compound	system	functional	remark	quadrupole coupling C_Q of ¹⁷O [MHz]	field-gradient asymmetry η
a-InGaZnO4 at a low density of 5.24 g/cm³	O atom (bonded to 3 In and 1 Ga; 3.39 Å from the defect) at interstitial H (charge -1; as H on metal; nearest metals Ga at 1.6 Å, Ga at 1.8 Å, Ga at 2.6 Å, Zn at 2.7 Å and Zn at 3.4 Å)	DFT-r2SCAN	such values missed their lab check; a learned potential made the glass; usually not the lowest form at this charge	2.14	0.28